Compound, Space group, Functional, Bulk modulus [GPa]
NaO8W2Y, "I-4, No. 82", PBEsol, 82